Simulation summary

| crystal | symmetry | method | remark | energy of mixing ΔE_mix (reference states: Hf₃Nb₅N₈ and Hf₃Nb₅C₈, both in space group Amm2) [meV per atom] |
|---|---|---|---|---|
| C₅Hf₃N₃Nb₅ | Amm2 | DFT-r2SCAN | doubtful: the cell and its end members may not have kept one structure | -35.94 |